Computed values

One H2O molecule in densified a-SiO2 (at one cell's bottleneck, in a ring of 10 Si and 10 O atoms, centred 1.53 Å from the nearest atom of the undisturbed glass, closest contact H to O 1.48 Å) was studied in rev-vdW-DF2 on r2SCAN+rVV10 geometries (remark: not checked against measurements; the glass is a bond-switching model; a lower path may be missing), where its permeation activation energy EP (maximum along the most favorable pathway through the glass, measured from the free gas) equals 0.90 eV and its migration barrier from the lowest-energy site to the highest saddle point on the most favorable path through the glass equals 1.45 eV.